Simulation summary

r2SCAN run on boron nitride, atomically thin sheet finished: electron affinity (EA) = 0.8 eV
HSE06@PBE run on anatase-type zirconia (space group I41/amd, #141), (110) slab, 7.1 Å film finished: electron affinity (EA) = 1.9 eV; vs experiment: ZrO2 (phase not stated): electron affinity 2.5 eV